Simulation summary

Compound & Symmetry & Method & Result \\
\hline
Nb4Ni2N & Fd-3m & r2SCAN meta-GGA & highest phonon frequency ω$_{max}$ 588 1/cm; arithmetic mean of the phonon frequencies 241 1/cm; Θ$_{D}$ from the first moment of the phonon DOS 463 K; largest phonon DOS gap 255 1/cm; vibrational zero-point energy 44.9 meV per atom; constant-volume specific heat (Cv, 298 K) 0.304 J/g·K \\
monoclinic InV(PO$_{4}$)$_{2}$ & #12 & r2SCAN+U & average frequency weighted by the In partial VDOS 161 1/cm; average frequency weighted by the V partial VDOS 298 1/cm; average frequency weighted by the P partial VDOS 642 1/cm; average frequency weighted by the O partial VDOS 525 1/cm \\
monoclinic Li$_{5}$GaS$_{4}$ & #11 & r2SCAN meta-GGA & α$_{e}$ 2.10; E$_{b}$ (electron polaron) 96 meV; polaron mass for electrons 0.83 mₑ; Fröhlich electron-phonon coupling parameter for holes 2.94; hole polaron binding energy 136 meV; effective LO phonon energy ħω_LO 45 meV \\
Hf2ZrN & Cmmm & r2SCAN meta-GGA & EPC constant λ 0.30; percentage of the electron-phonon coupling constant λ from the three lowest branches 30 %; SC transition temperature (Tc) 0.00 K; anisotropic superconducting transition temperature 0.00 K; electronic heat capacity coefficient renormalised by electron-phonon coupling 4.7 mJ/(K² mol of formula units); spin-summed Fermi-level DOS 0.39 per eV per atom \\